Crystal	Symmetry	Case	Theory	Result
AgAlO2	P6_3/mmc	strained +3.6% in shear between [11-20] and [1-100]	PBEsol	strain energy 4.777 meV atom⁻¹; tangential stress 3.848 GPa
Al7PAs2Sb4	R3m	at 2 GPa	PBEsol	hole conductivity effective mass (directional harmonic mean) 0.262 m0
VMoPt14	Imm2	-	PBEsol	density of states N(E) averaged over approximately EF ± 0.4 eV 1.273 states/eV per atom
CdZn2Te3	P3m1	-	HSE06	theoretical band gap 1.68 eV